First-principles data

DFT-r2SCAN run on grain-boundary Zr in fcc Cu (Σ19 symmetric tilt, (331) plane, [1-10] axis), solute on the Cu site 2.3 Å away from the interface plane, boundary area of 1.11 nm² per solute atom (remark: this method missed its lab check) finished: impurity segregation energy with respect to the substitutional position in bulk Cu (negative = attractive) = -0.72 eV
r²SCAN+rVV10 run on α-Al2O3(0001) slab with a fluorinated surface holding 10.2 F per nm², ligand transfer F* + SiBr4 → Br* + SiFBr3, which hands Br to a top Al atom (originally bonded to 2 O and 2 F), A = 1.37 nm² per surface cell (remark: the starting site has a lower form) finished: ΔE_ZPE for the barrier measured from the adsorbed state = -0.01 eV, zero-point contribution to the energy of the transition state above the separated reactants = 0.00 eV, zero-point vibrational energy correction to the adsorption energy before reaction = 0.01 eV, change in zero-point energy from the separated reactants to the separated products = 0.00 eV
DD-RSH-CAM run on B-Nb2O5, Er_Nb defect (remark: 4f levels left out) finished: (0/2-) thermodynamic transition level above the valence band edge = 2.16 eV, (0/2-) thermodynamic transition level below the conduction band edge = 2.66 eV
r²SCAN ΔSCF on r²SCAN+rVV10 geometries run on bare TiN (100) substrate, Cl atom (bonded to Mo, and to Ti of the surface; one of 3 alike) of intact adsorbed MoOCl4, coverage = 0.86/nm2 (remark: not checked against measurements; partly dissociated, with a bond stretched by over 18%; may be in another magnetic state) finished: Cl 2p3/2 BE shift, initial-state part (adsorbate-free surface WF added, reference: Cl bonded to Mo in gas-phase MoOCl4) = -2.34 eV
DFT-r2SCAN run on C [Fd-3m], nearest-neighbor Al_C–Sn_C pair, lowest-energy configuration for each charge state finished: algebraically smallest eigenvalue of Pij, the elastic dipole tensor, in the +1 charge state with EF at the valence-band edge (positive if the crystal expands) = 35.3 eV, median eigenvalue of Pij for q = +1 and EF = Ev (positive = lattice expansion) = 78.2 eV, maximum principal elastic dipole, charge +1, EF − E_VBM = 0 (positive for expansion) = 78.2 eV
BEEF-vdW on rev-vdW-DF2 geometries run on bare Pt(111) surface, ordered monolayer of the amine C12H27N (R-NH2 → RNH2*, R = dodecyl), 3.75 molecules/nm², 1 per cell (remark: not checked against measurements) finished: ΔE_rxn per molecule (vs uncoated surface + gas, negative if favourable) = -1.42 eV, work function of the bare surface = 5.92 eV
LAK on r²SCAN geometries run on amorphous In-Ga-Zn oxide (In:Ga:Zn = 1:4:1), O atom (bonded to 3 Ga; 1.67 Å from the defect) at interstitial H (charge -1; as a hydroxyl; nearest metals Ga at 2.3 Å, Ga at 2.4 Å, Ga at 2.6 Å, Ga at 2.7 Å and Ga at 2.8 Å) (remark: such values missed their lab check; a learned potential made the glass; metals trap two of the electrons, and in HSE06 such forms are almost never as stable as charge +1; includes a lasting rearrangement of the glass) finished: ¹⁷O NMR quadrupolar coupling parameter C_Q = 3.91 MHz
DFT-r2SCAN run on amorphous Ga-Zn-O with Ga:Zn = 5:1, O atom (bonded to 3 Ga at 1.83 to 1.90 Å), defect-free quenched configuration #4 (remark: such values missed their lab check; a learned potential made the glass) finished: ¹⁷O NMR quadrupolar coupling parameter C_Q = 5.57 MHz, asymmetry parameter of the nuclear quadrupole interaction = 0.46
r²SCAN+rVV10 run on β-Si3N4(10-10) (NH2: 4.5 nm⁻², NH: 4.5 nm⁻²), band of the wag of NH2 bonded to Si (one mode per cell) at the reacting site after the step N-H* + SiMe3(NMe2) → N-SiMe3* + HNMe2, A_cell = 1.3 nm² (remark: such values missed their lab check in r2SCAN+rVV10; the product may have lower forms; less sure, as it couples to atoms that were held) finished: vibrational frequency in the harmonic approximation = 717 cm^-1
PBEsol on HSE06 geometries run on hafnon (HfSiO4), V_Si defect, charge +2, spin 2, about Cs symmetry, nucleus: Hf with 8 O at 2.06 to 2.30 Å, 4.68 Å from the atom with the most spin (remark: a lower, rearranged state exists; the state is in doubt) finished: local spin population from Voronoi analysis = -0.013 electrons
DFT-r2SCAN run on InGaZnO4 [P2/m], Si on Ga's site next to a vacancy of In, with its cations ordered, on the In site with 6 O neighbours at a mean 2.19 Å, net spin 1 μB at charge -1 and 0 μB at charge -2 (remark: this method missed its lab check) finished: (-/2-) thermodynamic transition level above the valence band edge = 0.46 eV, (-/2-) thermodynamic transition level below the conduction band edge = 1.33 eV
binary-encounter-Bethe (BEB) theory on G0W0 levels//ωB97X-D3(BJ) run on gaseous SnCl(NH2)3, name: triamidochlorotin (remark: not checked against measurements) finished: total ionisation cross section σ_ion for 100 eV electrons = 14.9 Å², total ionisation cross section σ_ion for 200 eV electrons = 11.7 Å², total ionisation cross section σ_ion for 500 eV electrons = 6.81 Å², total ionisation cross section σ_ion for 1000 eV electrons = 4.10 Å²